Simulation summary

DFT (LDA) gives ordered MgS0.5Se0.5 [P3m1] a heat of formation of -1.30 eV per atom.
DFT-PBEsol predicts that VAlO3 [Pnma] has a heat of formation of -2.57 eV per atom.
revPBE gives V3Co [Pm-3n] (remark: doubtful: it includes the strain energy of another functional's geometry) a heat of formation of -0.16 eV per atom.
PET-OMat-S (machine-learned potential) predicts that Ca3La3Sn2 [Pmmm] has a heat of formation of -0.41 eV per atom.
DFT (LDA) predicts that InGaAlAs3 [P3m1] (remark: doubtful: it includes the strain energy of another functional's geometry) has a heat of formation of -0.30 eV per atom.
r2SCAN+rVV10 gives Ba2HfTiO6 [Fm-3m] a heat of formation of -3.61 eV per atom.
DFT-PBE predicts that CuInO2 [P4mm] has a heat of formation of -0.69 eV per atom.
DFT-r2SCAN gives ordered WSe0.25Te1.75 [P3m1] (remark: doubtful: it includes the strain energy of another functional's geometry) a heat of formation of -0.11 eV per atom.
MS2 gives TiSn2GeO8 [P-1] (remark: doubtful: it includes the strain energy of another functional's geometry) a heat of formation of -2.08 eV per atom.
revPBE predicts that CdTi2SnO6 [R3] (remark: doubtful: it includes the strain energy of another functional's geometry) has a heat of formation of -2.06 eV per atom.
DFT-PBE predicts that Te2Ta2Se9 [Fdd2] (remark: doubtful: it includes the strain energy of another functional's geometry) has a heat of formation of -0.24 eV per atom.
optB86b-vdW predicts that RuCo3Ge2Si2 [Cm] (remark: doubtful: it includes the strain energy of another functional's geometry) has a heat of formation of -0.33 eV per atom.
MACE-MPA-0 (machine-learned potential) predicts that CuPt [P-6m2] has a heat of formation of -0.14 eV per atom.
MACE-MPA-0 (machine-learned potential) predicts that B2 TaRu [Pm-3m] has a heat of formation of -0.28 eV per atom.
rev-vdW-DF2 predicts that Co6ZrPtGe5 [P-6m2] (remark: doubtful: it includes the strain energy of another functional's geometry) has a heat of formation of -0.26 eV per atom.
optB88-vdW gives Ge2Ga2Se5 [P-3m1] a heat of formation of -0.40 eV per atom.